formula & symmetry & method & result \\
\hline
YFe$_{12}$B$_6$ & R$\bar{3}$m, #166 & r2SCAN & average QTAIM atomic volume of Y 14.5 Å3; average QTAIM atomic volume of Fe 10.7 Å3; average QTAIM atomic volume of B 9.3 Å3 \\
YMg$_9$Au$_3$ & C2/m, #12 & r2SCAN & average QTAIM atomic volume of Y 20.9 Å3; average QTAIM atomic volume of Mg 10.1 Å3; average QTAIM atomic volume of Au 50.9 Å3 \\
Mg3ZnO4 & Pmmm & r2SCAN & average QTAIM atomic volume of Mg 4.5 Å3; average QTAIM atomic volume of Zn 8.5 Å3; average QTAIM atomic volume of O 13.3 Å3 \\
Dy3Cu3Sb4 & I-43d & r2SCAN & average QTAIM atomic volume of Dy 17.1 Å3; average QTAIM atomic volume of Cu 15.8 Å3; average QTAIM atomic volume of Sb 29.5 Å3 \\
Rh$_5$Zn & C2/m, #12 & r2SCAN & average QTAIM atomic volume of Rh 14.3 Å3; average QTAIM atomic volume of Zn 10.3 Å3 \\
Nb$_6$HI$_{11}$ & Pccn, #56 & r2SCAN+rVV10 & average QTAIM atomic volume of Nb 15.7 Å3; average QTAIM atomic volume of H 3.3 Å3; average QTAIM atomic volume of I 44.6 Å3 \\
Na2TaPN4 & I-4, tetragonal & r2SCAN & average QTAIM atomic volume of Na 9.2 Å3; average QTAIM atomic volume of Ta 12.3 Å3; average QTAIM atomic volume of P 3.6 Å3; average QTAIM atomic volume of N 18.4 Å3 \\
cadmium oxyorthosilicate & P4/nmm, #129 & r2SCAN & average QTAIM atomic volume of Cd 15.0 Å3; average QTAIM atomic volume of Si 2.8 Å3; average QTAIM atomic volume of O 13.8 Å3 \\
RbTlBeBr$_4$ & P2$_1$/m, #11 & r2SCAN+rVV10 & average QTAIM atomic volume of Rb 26.9 Å3; average QTAIM atomic volume of Tl 33.5 Å3; average QTAIM atomic volume of Be 2.1 Å3; average QTAIM atomic volume of Br 38.4 Å3 \\
FrAmTe$_4$ & P4/nbm, #125 & r2SCAN+rVV10 & average QTAIM atomic volume of Fr 45.8 Å3; average QTAIM atomic volume of Am 22.7 Å3; average QTAIM atomic volume of Te 39.8 Å3 \\
ordered Hf$_{0.5}$Zr$_{0.5}$Sb$_{0.5}$P$_{0.5}$ & P$\bar{3}$m1, #164 & r2SCAN & average QTAIM atomic volume of Hf 14.4 Å3; average QTAIM atomic volume of Zr 14.7 Å3; average QTAIM atomic volume of Sb 31.0 Å3; average QTAIM atomic volume of P 23.6 Å3 \\
NiPdSi & P$\bar{6}$2m, #189 & r2SCAN & average QTAIM atomic volume of Ni 11.2 Å3; average QTAIM atomic volume of Pd 15.4 Å3; average QTAIM atomic volume of Si 10.7 Å3 \\
La3Au4Zn7 & C2/m & r2SCAN & average QTAIM atomic volume of La 21.6 Å3; average QTAIM atomic volume of Au 25.8 Å3; average QTAIM atomic volume of Zn 16.1 Å3 \\
Ca2MgAu4Sn3 & P-4m2 & r2SCAN & average QTAIM atomic volume of Ca 15.7 Å3; average QTAIM atomic volume of Mg 7.0 Å3; average QTAIM atomic volume of Au 30.6 Å3; average QTAIM atomic volume of Sn 24.9 Å3 \\
Mn(BF$_4$)F & C2/c, #15 & r2SCAN+U & average QTAIM atomic volume of Mn 10.5 Å3; average QTAIM atomic volume of B 1.0 Å3; average QTAIM atomic volume of F 15.9 Å3 \\
K$_3$Hg$_2$SbO$_6$ & C2/m, #12 & r2SCAN & average QTAIM atomic volume of K 18.3 Å3; average QTAIM atomic volume of Hg 20.6 Å3; average QTAIM atomic volume of Sb 9.6 Å3; average QTAIM atomic volume of O 14.2 Å3 \\
TiNbSnB & P-6m2 & r2SCAN & average QTAIM atomic volume of Ti 10.4 Å3; average QTAIM atomic volume of Nb 14.7 Å3; average QTAIM atomic volume of Sn 25.5 Å3; average QTAIM atomic volume of B 13.9 Å3 \\
Ca2Au3Sn2 & R-3m & r2SCAN & average QTAIM atomic volume of Ca 13.5 Å3; average QTAIM atomic volume of Au 28.0 Å3; average QTAIM atomic volume of Sn 24.6 Å3 \\
LaOs$_4$B$_4$ & P4$_2$/n, #86 & r2SCAN & average QTAIM atomic volume of La 19.4 Å3; average QTAIM atomic volume of Os 16.3 Å3; average QTAIM atomic volume of B 7.9 Å3 \\
HoWO$_4$Br & P$\bar{1}$, #2 & r2SCAN & average QTAIM atomic volume of Ho 13.6 Å3; average QTAIM atomic volume of W 11.1 Å3; average QTAIM atomic volume of O 15.9 Å3; average QTAIM atomic volume of Br 35.2 Å3 \\
CaHg$_4$F$_{12}$ & I4/mmm, #139 & r2SCAN & average QTAIM atomic volume of Ca 11.6 Å3; average QTAIM atomic volume of Hg 17.5 Å3; average QTAIM atomic volume of F 15.5 Å3 \\
NiPt$_2$Zn$_3$ & P4/mmm, #123 & r2SCAN & average QTAIM atomic volume of Ni 12.4 Å3; average QTAIM atomic volume of Pt 18.0 Å3; average QTAIM atomic volume of Zn 10.5 Å3 \\
Ta$_5$Al$_4$ & P6$_3$/mcm, #193 & r2SCAN & average QTAIM atomic volume of Ta 19.2 Å3; average QTAIM atomic volume of Al 13.4 Å3 \\
BaPuF5 & P4/mmm & r2SCAN+U & average QTAIM atomic volume of Ba 22.3 Å3; average QTAIM atomic volume of Pu 17.3 Å3; average QTAIM atomic volume of F 13.3 Å3 \\
Ba$_4$RhI$_3$ & P2/c, #13 & r2SCAN+rVV10 & average QTAIM atomic volume of Ba 32.0 Å3; average QTAIM atomic volume of Rh 44.5 Å3; average QTAIM atomic volume of I 54.4 Å3 \\
C$_4$H$_4$N$_4$O$_8$ & P$\bar{1}$, #2 & r2SCAN+rVV10 & average QTAIM atomic volume of C 7.1 Å3; average QTAIM atomic volume of H 5.1 Å3; average QTAIM atomic volume of O 15.5 Å3; average QTAIM atomic volume of N 6.4 Å3 \\
La$_5$Sc$_4$ & I4/mmm, #139 & r2SCAN & average QTAIM atomic volume of La 35.5 Å3; average QTAIM atomic volume of Sc 26.6 Å3 \\
RaHgF$_4$ & C2/c, #15 & r2SCAN & average QTAIM atomic volume of Ra 27.9 Å3; average QTAIM atomic volume of Hg 20.3 Å3; average QTAIM atomic volume of F 16.2 Å3 \\
SrAg$_3$Si & P4/nmm, #129 & r2SCAN & average QTAIM atomic volume of Sr 19.4 Å3; average QTAIM atomic volume of Ag 22.9 Å3; average QTAIM atomic volume of Si 20.5 Å3 \\
Cd$_2$VCl$_6$ & R$\bar{3}$, #148 & r2SCAN+U+rVV10 & average QTAIM atomic volume of Cd 16.3 Å3; average QTAIM atomic volume of V 11.2 Å3; average QTAIM atomic volume of Cl 28.2 Å3 \\
Nb4C2SbP & P-6m2 & r2SCAN & average QTAIM atomic volume of Nb 12.8 Å3; average QTAIM atomic volume of C 11.9 Å3; average QTAIM atomic volume of Sb 24.6 Å3; average QTAIM atomic volume of P 18.8 Å3 \\
TiPdZn$_6$ & Amm2, #38 & r2SCAN & average QTAIM atomic volume of Ti 11.2 Å3; average QTAIM atomic volume of Pd 18.0 Å3; average QTAIM atomic volume of Zn 14.2 Å3 \\